First-principles data

At the DFT-r2SCAN level, Ta5VCrGa (space group Pmm2) (remark: doubtful) shows a magnetic moment of 0.08 μB/atom.

According to DFT-r2SCAN, a (100) thin film of Ni4Pd4Rh (about 8 Å thick (on the ordered crystal's own axes), with Pt for the outermost Ni) has a magnetic moment of 0.66 μB/atom.